## dissociative ionization of gaseous C₂F₅Br into CF₃CFBr + F⁺ + 2 e⁻ by electron impact, parent molecule: bromopentafluoroethane
CCSD(T)//ωB97X-D3(BJ) results
E_th (thermochemical, 0 K): 22.26 eV

## atomic Zn coadsorbed with 11.8 preadsorbed O atoms per nm² on Ru(0001), 1.02 nm² cell
rev-vdW-DF2 results
remark: this method missed its lab check on clean surfaces
surface binding energy of the adsorbate, E_b (negative if bound): -0.69 eV
coverage-induced change in adsorption energy from the clean surface (positive if weaker): 0.95 eV

## Gd,Ga-codoped polar orthorhombic (Pca2_1) Hf₀.₅Zr₀.₅O₂ with Gd on 3.12% and Ga on 3.12% of the cation sites and compensating vacancies on 1.56% of the O sites, stress-free, one quasi-random Hf15Zr15GdGaO63 cell, single domain, axis 1 the long one and 3 along the polarization as counted from fluorite
LDA results
remark: not checked against measurements
second-order elastic constant C44: 77 GPa
second-order elastic constant C55: 79 GPa
second-order elastic constant C66: 119 GPa

## pristine TiN(100), reaction [C5H7O2]* + RuO4 → [C5H7O2]O2RuO2* at a full inhibitor layer of acetylacetone (enol) (bound by Hacac → C5H7O2* + ½ H2; 3.4 per nm²), 1.78 nm² cell
r²SCAN+rVV10 results
shorter of the two C-O distances involved in the reaction at the transition state: 1.44 angstrom
longer of the two C-O distances involved in the reaction at the transition state: 1.91 angstrom

## unsupported 6-cation-layer (010) slab cleaved from ferroelectric o-Hf₀.₅Zr₀.₅O₂ (Pca21), polar axis c, Hf and Zr in alternate planes, with 2 HF taken up on each face per 27 Å² cell
r²SCAN+rVV10 results
remark: not checked against measurements
surface relaxation of the metal-layer spacing d_1,2 compared with the bulk crystal (first layer outermost, mean of both surfaces): -1.3 %
surface relaxation of the metal-layer spacing d_2,3 compared with the bulk crystal (first layer outermost, mean of both surfaces): 0.1 %
surface relaxation of the metal-layer spacing d_3,4 compared with the bulk crystal (first layer outermost, mean of both surfaces): -0.3 %

## amorphous In-Ga-Zn-O (In:Ga:Zn = 1:1:4), O atom (bonded to 1 Ga and 2 Zn; 3.25 Å from the defect) at an O vacancy (charge 0; the missing O was bonded to 1 In and 3 Zn; nearest metals Zn at 1.5 Å, Zn at 1.7 Å, In at 1.9 Å, Zn at 2.5 Å and Zn at 3.6 Å)
r2SCAN results
remark: not checked against measurements; a learned potential made the glass; with the core hole its sign may differ
O 1s binding energy shift in the initial-state approximation, relative to the O mean in the pristine film: -0.57 eV
O 1s binding energy shift without final-state effects, relative to the same atom in the absence of the defect: -0.04 eV

## wet-etch step in which HF in water breaks the Ga-O bond of the Ga₂O₃ cluster model GaF₂(H₂O)-OGa(OH)₂(H₂O), 3 further explicit waters, etchant at 1 mol/L, a path on which the metal first binds the new group
r²SCAN-D4/SMD//B3LYP-D4 results
remark: this method missed its lab check; the metal has fewer neighbors than in many solids, so may react far more easily than its film; the metal may hold too few waters; ωB97M-V's barriers on metals are below measured ones; forms with a further bridge, which can be much lower, were left out
Gibbs free energy of activation ΔG‡ at 25 °C for the greatest climb from the reactants or any previously reached minimum: 19.6 kJ mol⁻¹
decadic logarithm of the Eyring–Polanyi rate per bond in s⁻¹ at 25 °C with etchant at 1 mol dm⁻³: 9.4

## porous organosilicate glass (SiCOH) with a CH3:Si ratio of 2:3 (Si₂₇C₁₈O₄₅H₅₄ model), reaction Si-CH3 + H2 → Si-H + CH4 of one molecule with one Si-CH3 bond, at one 1.84 Å bond picked for a low transition state, with the attacked Si bonded to 3 O and 1 C, and the leaving C to 3 H and 1 Si at angles of 109°, 111° and 112° to the bond
r²SCAN on r²SCAN+rVV10 geometries results
remark: the same calculation in r2SCAN+rVV10 missed its lab check on reaction energies; the glass is a bond-switching model
ΔE_r (free gas + empty glass → reacted glass + free gaseous byproduct, < 0 if favorable): -0.16 eV

## amorphous In-Ga-Zn-O (In:Ga:Zn = 2:1:1), O atom (bonded to 2 In and 1 Ga; 3.18 Å from the defect) at an O vacancy holding one H (charge +1; as H on metal; the missing O was bonded to 2 In and 2 Zn; nearest metals Zn at 1.8 Å, Zn at 2.0 Å, In at 2.3 Å, In at 2.6 Å and Ga at 3.4 Å)
r2SCAN results
remark: not checked against measurements; a learned potential made the glass; without the cell's charged background, about 0.2 eV higher per unit of positive charge; with the core hole its sign may differ
O 1s binding energy shift in the initial-state approximation, relative to the O mean in the pristine film: -0.03 eV
O 1s binding energy shift without final-state effects, relative to the same atom in the absence of the defect: 0.23 eV

## O vacancy near an interface of the HfO₂/SiO₂/Si(110) stack, 1.2 Å into the amorphous SiO2 from interface 1, the upper (110) face of Si against SiO2, total charge 0, reaction: Si-Si + H2 → Si-H + H-Si
r2SCAN results
remark: one path at one site in one model; only H's modes are counted; not checked against measurements
vibrational zero-point term in the forward activation barrier for ¹H: -0.041 eV
zero-point vibrational energy (ZPVE) correction to the forward barrier height, deuterium case: -0.029 eV
ΔZPE of the reverse barrier with hydrogen: -0.100 eV
ZPVE correction to the reverse reaction barrier with D: -0.071 eV
zero-point energy contribution to ΔE of reaction, with hydrogen: 0.059 eV
difference in zero-point energy between products and reactants, with deuterium: 0.042 eV

## reaction Rh(MeCp)(chd)* + H* → Rh(chd)* + MeCpH* on Rh(111), MeCpH: 1-methylcyclopentadiene, chd: 1,3-cyclohexadiene
rev-vdW-DF2 results
remark: the saddle is only one stage's, and another may be higher; DFT didn't follow the whole path; the saddle is mainly another motion than the bond's breaking
length of the breaking Rh-C bond in the transition state: 2.20 angstrom
C–H distance in the transition state, forming bond: 1.13 angstrom
imaginary frequency of the transition state (magnitude, rigid slab): 88 1/cm
net QTAIM charge on the adsorbate in the transition state: 0.18 e
zero-point energy contribution to the forward activation barrier: 0.07 eV

## amorphous Al2SiO5, one triplet O2 molecule, at one cell's bottleneck, in a ring of 3 Al, 3 Si and 6 O atoms, centred 1.58 Å from the nearest atom of the undisturbed glass, closest contact O to O 2.38 Å
r²SCAN+rVV10 results
remark: a learned potential made the glass; bonds of the glass change; the search can miss sites where the gas takes an electron or reacts
hop length d over the migration barrier: 5.4 angstrom
maximum displacement of any glass atom between the initial and final states of the hop: 0.2 angstrom
ΔE‡ for that one hop from the shallower to the deeper site (coarser settings): 0.93 eV
activation energy for that single hop out of the deeper well (coarser computational settings): 1.94 eV

## CH₃CHNCH₃* → CH₃CNCH₃* + H* on Cu(111)
harmonic transition-state theory on RPBE//rev-vdW-DF2 results
log10 k_b (s⁻¹ per site, unit coverages) at 300 °C: 7.8
log10 of the reactive sticking probability at 300 °C: -14.6

## amorphous-phase Ru₅₄Ta₃₆N₁₀, melt-quenched
r²SCAN on PBEsol geometries results
remark: a learned potential made the glass
electronic density of states at the Fermi energy: 0.68 states/(eV atom)

## clean strained-Si (001) surface (2×1, +3.0% in-plane strain), reaction P (adatom) + Si (top layer) → P (top layer) + Si (adatom) (an adatom's exchange into the top layer), 2.51 nm² cell
r²SCAN+rVV10 results
remark: a bare dimer is flat rather than buckled in some state; its electronic state is in doubt; on this stretched face a flat dimer may be lower
ΔZPE of reaction: 0.00 eV

## Cd/1H-TaS₂ monolayer with one upper-face S monovacancy (one Cd atom, no substrate), at the transition state for passing through
rev-vdW-DF2 results
height relative to the layer mid-plane (negative below): -0.38 angstrom
electrons lost by Cd according to Bader charge analysis: 0.61 e
site-projected moment of Cd (Hirshfeld scheme): 0.00 Bohr magnetons
spin moment of the whole cell (N↑ − N↓): 0 Bohr magnetons
distance of closest approach between Cd and S atoms: 2.38 angstrom
distance of closest approach between Cd and Ta atoms: 2.98 angstrom